Computed values

rhombohedral As$_{3}$GaIn$_{4}$Sb$_{2}$ [R3m, #160], (11$\bar{2}$0) face, 6.6 Å thin film | DFT-r2SCAN | calculated band gap: 0.6 eV